Within WC, RuIr (P-3m1) (-2% biaxial strain parallel to (0001)) is found to have a mean Fermi speed of 5.261 10⁵ m/s.

Within r2SCAN+SOC, Cu$_3$W$_{13}$ (Amm2) is found to have a volume per atom of 15.3 Å³ per atom.